[DD-RSH-CAM] zinc-blende GeSi, Pt_Ge center: highest stable charge = 1 e
[HSE06 hybrid DFT] 2H-molybdenum diselenide in P6_3/mmc, No. 194, F_Se center (remark: this method missed its lab check): highest stable charge = 1 e, lowest stable charge = 0.00 e
[r²SCAN with HSE06 band edges] hexagonal lanthanum oxide, W_i center (remark: a lower state may be missing; a further charge may be stable): highest stable charge = 6 e, lowest stable charge = 0.00 e
[DD-RSH-CAM] tetragonal tin monoxide, Cu_i center (remark: a lower state may be missing; this method missed its lab check): highest stable charge = 1 e, lowest stable charge = 0.00 e
[DD-RSH-CAM] orthorhombic silicon carbodiimide nitride (Si2CN4) in Aea2, No. 41, Cl_i center (remark: a lower state may be missing; this method missed its lab check): highest stable charge = 1 e, lowest stable charge = -1 e
[HSE06 hybrid DFT] zinc-blende GaSb in F-43m, Co on Ga's site (remark: this method missed its lab check): highest stable charge = 0.00 e, lowest stable charge = -1 e
[HSE06 hybrid DFT] 3C-SiC in F-43m, Y on C's site (remark: a charge may not be stable; not checked against measurements): highest stable charge = 4 e
[DD-RSH-CAM] tetragonal barium titanate in P4mm, No. 99, Cu_Ba center (remark: the perfect host is probably unstable at 0 K; this method missed its lab check): highest stable charge = 1 e, lowest stable charge = -1 e
[HSE06 hybrid DFT] α-silicon nitride in P31c, No. 159, Ta_i center (remark: a lower state may be missing; a further charge may be stable; this method missed its lab check): highest stable charge = 3 e
[r²SCAN with HSE06 band edges] zinc-blende CdS in F-43m, As on S's site (remark: a charge may not be stable; this method missed its lab check): highest stable charge = 3 e
[r²SCAN with HSE06 band edges] monoclinic Al7GaN8 in Cm, No. 8, Fe_Al center, an ordered alloy, on the 2a site with 4 N neighbours at a mean 1.90 Å (remark: a charge may not be stable; this method missed its lab check): highest stable charge = 2 e
[DD-RSH-CAM] monoclinic ZrO2 in P21/c, P on O's site, on the 4e site with 3 Zr + 1 O neighbours at a mean 2.21 Å (remark: a further charge may be stable; this method missed its lab check): highest stable charge = 5 e, lowest stable charge = -1 e
[r²SCAN with HSE06 band edges] ferroelectric lithium niobate in R3c, No. 161, B_O center (remark: a further charge may be stable): highest stable charge = 5 e, lowest stable charge = -3 e
[DD-RSH-CAM] monoclinic arsenic triselenide (As2Se3) in C2/m, No. 12, Si_i center (remark: a further charge may be stable; a charge may not be stable; a lower state may be missing; this method missed its lab check): highest stable charge = 4 e
[r²SCAN with HSE06 band edges] alpha-alumina in R-3c, No. 167, Sc_Al center: highest stable charge = 0.00 e, lowest stable charge = -1 e
[r²SCAN+rVV10 with HSE06 band edges] tungstenite (tungsten disulfide) in P6_3/mmc, No. 194, I_S center (remark: this method missed its lab check): highest stable charge = 1 e